DFT results

WMoS4, sheet | r²SCAN | IP: 6.01 eV
Nb₄ZnAg₂Al₆Si₃ [#25] | PET-OMat-S (machine-learned potential) (remark: doubtful: the cell and its end members may not have kept one structure) | mixing energy relative to Nb₄Zn₃Al₆Si₃ and Nb₄Ag₃Al₆Si₃ in the Pmm2 structure: -19.54 meV per atom